DFT results

Compound; Symmetry; System; Method; Remark; Result
2H-MoS2; P63/mmc; W on Mo's site, 2H polytype, at the measured lattice, charge 0, atom: Mo with 6 S at 2.40 to 2.41 Å, 3.2 Å from the defect; PBEsol ΔSCF on r2SCAN geometries; such values missed their lab check, which had only other elements; Mo 3d BE shift vs. pristine crystal -0.01 eV
amorphous Al2O3 between Mo(110) electrodes with 6.2 more O per nm²; -; "Mo atom (bonded to 11 Mo at 2.52 to 3.18 Å; bonded to the added Mo; in the electrode's outer plane) at Mo on Al's site (1.9 Å into the amorphous Al2O3 from the electrode's outer plane) in a stack"; LAK ΔSCF on r2SCAN geometries; "atoms' shifts narrowly missed their lab check; one small model of the interface; the stack has a lower, rebuilt form; includes a wider rearrangement of the stack"; ΔBE (Mo 3d, same atom, with defect minus without) -0.32 eV